First-principles data

trigonal Te (+0.75% equibiaxial strain in (10-10)) was studied in DFT (PBE), where its elastic strain energy equals 0.565 meV per atom and its half-trace of the in-plane stress tensor (compression negative) equals 0.346 GPa.